monoclinic Au5Rh2La4 (space group P2/m, monoclinic); DFT (r2SCAN); elastic constant (C46): 3.1 GPa
Sr2LaTaO6 (space group P21/c); DFT (r2SCAN); elastic constant (C11): 203 GPa; elastic constant (C12): 115 GPa; elastic constant (C13): 85.5 GPa; elastic constant (C22): 221 GPa; elastic constant (C23): 80.6 GPa; elastic constant (C33): 224 GPa